First-principles data

ZnAg$_{2}$SiTe$_{4}$ (#82) by PBEsol => enthalpy of formation -0.13 eV per atom
BiGa (#10) by r2SCAN => enthalpy of formation 0.24 eV per atom
CrNb$_{4}$TaC$_{3}$ (#8) by HSE06 (remark: doubtful: it includes the strain energy of another functional's geometry) => enthalpy of formation -0.41 eV per atom
Sn$_{3}$NiAg$_{2}$La$_{3}$ (#189) by HSE06 => enthalpy of formation -0.62 eV per atom
Co$_{3}$Ge$_{2}$Te$_{2}$ (#166) by MACE-MPA-0 (machine-learned potential) (remark: doubtful: it relaxed to a cell whose proportions differ from the given one's by over 8%) => enthalpy of formation 0.12 eV per atom
Nb4Ru5Ag (C2/m) by HSE06 => enthalpy of formation -0.24 eV per atom
CsDySe$_{2}$ (#166) by PBEsol => enthalpy of formation -1.70 eV per atom
HgPbSe$_{2}$ (#156) by PET-MAD-S 1.6 (machine-learned potential) => enthalpy of formation -0.44 eV per atom
Co2PtAl4 (R-3m), R-3m order with 50% unlike pairs by BEEF-vdW (remark: doubtful: it includes the strain energy of another functional's geometry) => enthalpy of formation -0.65 eV per atom
Pd$_{3}$BaGe (#74) by PBEsol => enthalpy of formation -0.61 eV per atom
Bi$_{2}$AsSeCl (#119) by TPSS => enthalpy of formation -0.03 eV per atom
AgSbS$_{2}$ (#99) by PBEsol => enthalpy of formation -0.17 eV per atom [experiment: AgSbS2 (phase not stated): formation enthalpy = -103 kJ/mol (298 K, EMF)]
Ga$_{2}$Ni$_{2}$PtIrTi$_{2}$ (#115) by PBEsol => enthalpy of formation -0.67 eV per atom
Bi$_{2}$Cu$_{4}$CoAu$_{5}$ (#8) by r2SCAN (remark: not the ground state) => enthalpy of formation 0.11 eV per atom
C$_{4}$H$_{6}$N$_{4}$O$_{3}$S$_{2}$ (#2) by rVV10 => enthalpy of formation -0.33 eV per atom
Cu$_{4}$Y$_{2}$Sb$_{5}$ (#139) by r2SCAN => enthalpy of formation -0.47 eV per atom